DFT results

compound  space group  functional  phonon-limited resistivity at 300 K along the best direction in r2SCAN [μΩ cm]  ratio of the highest to the lowest resistivity by direction in r2SCAN  phonon-limited resistivity at 77 K by Ziman's formula in r2SCAN [μΩ cm]  rise of the phonon-limited resistivity with temperature at 300 K in r2SCAN [% per K]  Drude lifetime of the electrons at 300 K in r2SCAN [fs]  plasma energy in r2SCAN [eV]
orthorhombic NaLiAu  No. 74  r2SCAN  4.86  2.61  1.47  0.364  17.5  5.87